{"formula": "IrRh₈", "sg": "No. 139", "xc": "mTASK", "electronic DOS in a window of about ±0.2 eV centered on the Fermi energy [states/eV per atom]": 1.119}
{"formula": "Pt2Ag", "sg": "P-3m1", "case": "(11-20) surface, 12.4 Å film", "xc": "DFT (PBEsol)", "electronic DOS in a window of about ±0.2 eV centered on the Fermi energy [states/eV per atom]": 1.159}